With PBEsol, we obtain for Li2Ca (space group Fd-3m, no. 227) (after r2SCAN structural relaxation) an areal ballistic conductance for transport normal to the (001) plane of 0.670 ×10¹⁵ S/m², an areal ballistic conductance for transport normal to the (110) plane of 0.675 ×10¹⁵ S/m² and an areal ballistic conductance for transport normal to the (111) plane of 0.657 ×10¹⁵ S/m².
With r2SCAN, we obtain for an isolated 2.95 nm thick (110) slab of RuAl (ruthenium aluminide) (space group Pm-3m, no. 221) (14 atomic layers thick, top surface covered by an ordered nitrogen overlayer at 7.9 atoms nm⁻², T = 300 K, current ∥ [001], from atomic-sphere projections) (remark: magnetic here, unlike the bulk, perhaps spuriously; functionals differ widely on its moments) a layer-resolved ballistic conductance fraction (layer 12 from the top, mixed Al–Ru plane) of 7.1 %, a layer-resolved ballistic conductance fraction (layer 13 from the top, mixed Al–Ru plane) of 7.1 % and a layer-resolved ballistic conductance fraction (layer 14 from the top, mixed Al–Ru plane) of 7.7 %.